crystal & case & theory & maximum stable charge state [e] \\
\hline
alpha-trisilicon tetranitride & N-site Br, Wyckoff 6c, CN = 3 (Si), d$_{avg}$ = 1.73 Å & r2SCAN with HSE06 band edges & 2 \\